DFT results

1. diamond cubic Si (Fd-3m), Ir on Si's site, net spin 1 μB at charge 0 and 0 μB at charge -1: HISS (remark: such barriers missed their lab check, and real ones can be far lower) Marcus activation energy for electron capture by the defect in charge state 0 0.02 eV, hole capture barrier from Marcus theory (initial charge state -1) 1.30 eV
2. monoclinic HfO2 (P21/c), N on O's site next to N on O's site, on the O site with 3 Hf neighbours at a mean 2.08 Å and the O site with 3 Hf neighbours at a mean 2.08 Å, net spin 1 μB at charge +1 and 0 μB at charge 0: DD-r2SCAN (remark: it has rearranged away from the named sites; one charge is never the lowest (negative U); the host also self-traps holes; such barriers missed their lab check, and real ones can be far lower) hole capture barrier from Marcus theory (initial charge state 0) 0.75 eV
3. 4H-silicon carbide, V_Si-Cl_C associate, at the h site of C and the k site of Si, spin moment 2 μB in charge state +1 and 1 μB in charge state 0: DD-r2SCAN (remark: the spin is unsure; such barriers missed their lab check, and real ones can be far lower) Marcus activation energy for electron capture by the defect in charge state +1 1.61 eV, hole capture barrier from Marcus theory (initial charge state 0) 1.23 eV